First-principles data

When an unsupported (111) film with a thickness of 0.35 nm, made of purple plague (Fm$\bar{3}$m, No. 225) (3-atomic-layer slab, both surfaces Al-terminated, unrelaxed spacing of 0.87 Å to the subsurface Au layer, T = 300 K, transport along [10$\bar{1}$]) is calculated with PBEsol on rescaled r2SCAN geometries (remark: not checked against measurements), the ballistic Landauer conductance per width is 4.64 G₀/nm, the Sharvin conductance per unit area is 1.04 ×10¹⁵ S/m², the ballistic conductance per area normalized to the bulk value is 1.45 and the conductivity relative to bulk at the same constant relaxation time is 1.33. We ran RPBE//rev-vdW-DF2 on SiH$_4$ on I/Mo(110) at an I precoverage of 6.2 atoms/nm² (slab cell with a surface area of 1.12 nm²) (remark: the same calculation in rev-vdW-DF2 missed its lab check on clean surfaces; the layer rearranges into a higher form than its reference, and a lower one may exist; it may split as it lands) and found that its adsorption energy, with more negative values meaning stronger binding is 0.50 eV.